DFT results

crystal & case & method & remark & result \\
\hline
amorphous indium-zinc oxide (1:3 In:Zn) & O atom (bonded to 2 In and 2 Zn; 3.35 Å from the defect) (the higher in coupling of 2 such) at interstitial H (charge -1; as a hydroxyl; nearest metals Zn at 2.3 Å, Zn at 2.4 Å, In at 2.7 Å, Zn at 2.7 Å and Zn at 2.8 Å) & HSE06 on r²SCAN geometries & such values missed their lab check; a learned potential made the glass; it may ionize in a larger cell; metals trap two of the electrons, and in HSE06 such forms are almost never as stable as charge +1 & nuclear quadrupole coupling constant C_Q of ¹⁷O 2.25 MHz \\
In$_{2}$O$_{3}$ in the amorphous state & O atom (bonded to 3 In; 2.70 Å from the defect) at interstitial H (charge -1; as H on metal; nearest metals In at 1.8 Å, In at 2.2 Å, In at 2.8 Å, In at 3.4 Å and In at 3.5 Å) & LAK on r²SCAN geometries & such values missed their lab check; a learned potential made the glass; usually not the lowest form at this charge & nuclear quadrupole coupling constant C_Q of ¹⁷O 3.63 MHz \\
amorphous oxide with a metal composition of In:Ga:Zn = 3:1:2 & O atom (of a hydroxyl; neighbours Zn at 1.97 Å (which has 3 O), In at 2.15 Å (6 O), In at 2.35 Å (5 O); H at 1.024 Å; 1.02 Å from the defect) at an O vacancy holding two H (charge +2; as one H on metal and a hydroxyl; the missing O was bonded to 1 In, 1 Ga and 2 Zn; nearest metals Zn at 1.7 Å, Ga at 2.0 Å, Zn at 2.1 Å, In at 3.0 Å and Ga at 3.4 Å) & r²SCAN & such values missed their lab check; a learned potential made the glass; includes a lasting rearrangement of the glass & nuclear quadrupole coupling constant C_Q of ¹⁷O -3.10 MHz; electric field gradient asymmetry parameter 0.60 \\
a-InGaZnO$_{4}$ (low density, 5.53 g/cc) & O atom (bonded to 2 In and 1 Zn; 2.71 Å from the defect) at an O vacancy holding one H (charge -1; as H on metal; the missing O was bonded to 1 In and 2 Ga; nearest metals Ga at 1.6 Å, In at 2.1 Å, Ga at 2.5 Å, Zn at 3.4 Å and In at 3.5 Å) & HSE06 on r²SCAN geometries & such values missed their lab check; a learned potential made the glass; metals trap two of the electrons, and in HSE06 such forms are almost never as stable as charge +1; includes a lasting rearrangement of the glass & nuclear quadrupole coupling constant C_Q of ¹⁷O -3.98 MHz \\
amorphous In-Ga-Zn oxide (In:Ga:Zn = 2:2:1) & O atom (bonded to 2 In and 2 Ga; 2.98 Å from the defect) at interstitial H (charge +1; as a hydroxyl; nearest metals Ga at 2.5 Å, Zn at 2.6 Å, In at 2.8 Å, In at 2.8 Å and In at 3.0 Å) & HSE06 on r²SCAN geometries & such values missed their lab check; a learned potential made the glass & nuclear quadrupole coupling constant C_Q of ¹⁷O -3.41 MHz \\
amorphous oxide with a metal composition of In:Ga:Zn = 2:1:1 & O atom (bonded to 2 In and 1 Zn; 3.30 Å from the defect) at interstitial H (charge -1; as H on metal; nearest metals In at 1.7 Å, Zn at 2.3 Å, Ga at 3.0 Å, In at 3.4 Å and In at 3.4 Å) & HSE06 on r²SCAN geometries & such values missed their lab check; a learned potential made the glass; usually not the lowest form at this charge & nuclear quadrupole coupling constant C_Q of ¹⁷O 4.87 MHz \\
amorphous oxide with a metal composition of In:Ga:Zn = 1:3:6 & O atom (bonded to 2 In and 2 Zn; 2.95 Å from the defect) at interstitial H (charge -1; as H on metal; nearest metals Zn at 1.7 Å, Zn at 1.7 Å, Ga at 2.6 Å, Zn at 2.7 Å and Ga at 3.0 Å) & LAK on r²SCAN geometries & such values missed their lab check; a learned potential made the glass; usually not the lowest form at this charge & nuclear quadrupole coupling constant C_Q of ¹⁷O 2.43 MHz \\
amorphous indium-zinc oxide (1:2 In:Zn) & O atom (bonded to 1 In and 3 Zn; 3.32 Å from the defect) at an O vacancy holding one H (charge +1; as H on metal; the missing O was bonded to 4 In; nearest metals In at 1.9 Å, In at 2.2 Å, In at 2.5 Å, Zn at 2.9 Å and In at 2.9 Å) & HSE06 on r²SCAN geometries & such values missed their lab check; a learned potential made the glass & nuclear quadrupole coupling constant C_Q of ¹⁷O 4.03 MHz \\
amorphous oxide with a metal composition of In:Ga:Zn = 5:1:3 & O atom (bonded to 2 In and 2 Zn; 3.92 Å from the defect) at interstitial H (charge +1; as a hydroxyl; nearest metals In at 2.5 Å, In at 2.6 Å, In at 2.7 Å, In at 2.7 Å and In at 3.0 Å) & LAK on r²SCAN geometries & such values missed their lab check; a learned potential made the glass & nuclear quadrupole coupling constant C_Q of ¹⁷O -1.31 MHz \\
amorphous oxide with a metal composition of In:Ga:Zn = 5:1:6 & O atom (bonded to 3 In and 1 Zn at 1.99 to 2.31 Å), defect-free, melt-quenched sample 2 & r²SCAN & such values missed their lab check; a learned potential made the glass & nuclear quadrupole coupling constant C_Q of ¹⁷O -2.42 MHz; electric field gradient asymmetry parameter 0.20 \\
amorphous oxide with a metal composition of In:Ga:Zn = 4:2:3 & O atom (bonded to 2 In and 2 Ga; 2.86 Å from the defect) at an O vacancy holding two H (charge 0; as two H on metals; the missing O was bonded to 3 In and 1 Zn; nearest metals Zn at 2.1 Å, In at 2.2 Å, In at 2.3 Å, In at 2.5 Å and Zn at 3.1 Å) & LAK on r²SCAN geometries & such values missed their lab check; a learned potential made the glass & nuclear quadrupole coupling constant C_Q of ¹⁷O 1.69 MHz \\
amorphous oxide with a metal composition of In:Ga:Zn = 2:1:2 & O atom (bonded to 2 In, 1 Ga and 1 Zn; 3.52 Å from the defect) at interstitial H (charge +1; as a hydroxyl; nearest metals In at 2.5 Å, Ga at 2.7 Å, In at 2.7 Å, In at 2.9 Å and Ga at 2.9 Å) & LAK on r²SCAN geometries & such values missed their lab check; a learned potential made the glass & nuclear quadrupole coupling constant C_Q of ¹⁷O -1.83 MHz \\